Computed values

crystal & case & method & Bader net atomic charge on the reacting W atom, transition state [e] \\
\hline
clean (110) surface of W & reaction N2H4 → NH2* + NH2* (dissociative adsorption), in-plane supercell area 1.13 nm² & r²SCAN+rVV10 & -0.11 \\